DFT results

Within DFT (r2SCAN), the Cl-F pair (Cl off-centre on a vacant Ru site and F off-centre on a vacant Ru site) in Ru in P63/mmc, No. 194 (96 atoms in the defect-free supercell) (remark: the two sharing one site, which wasn't tried, may be lower) is found to have a Cl–F distance in the lowest-energy configuration found of 2.56 Å.